Calculated properties

Formula; Space group; Functional; RbBr–CsBr mixing energy (Fm3̄m endmembers as reference) [meV/atom]
cubic Br4 Cs3 Rb1; No. 221; LDA; 8.508